Calculations on β-WB (Cmcm) (r2SCAN structure, axes c < a < b) with LAK yield an areal ballistic conductance for transport normal to the (111) plane of 1.04 ×10¹⁵ S/m².
Calculations on La₅RuPb₃ (P6₃/mcm, hexagonal) (r2SCAN structure) with r²SCAN yield an areal ballistic conductance for transport normal to the (0001) plane of 0.286 ×10¹⁵ S/m², an areal ballistic conductance for transport normal to the (10-10) plane of 0.139 ×10¹⁵ S/m², an areal ballistic conductance for transport normal to the (11-20) plane of 0.140 ×10¹⁵ S/m² and an areal ballistic conductance for transport normal to the (10-11) plane of 0.232 ×10¹⁵ S/m².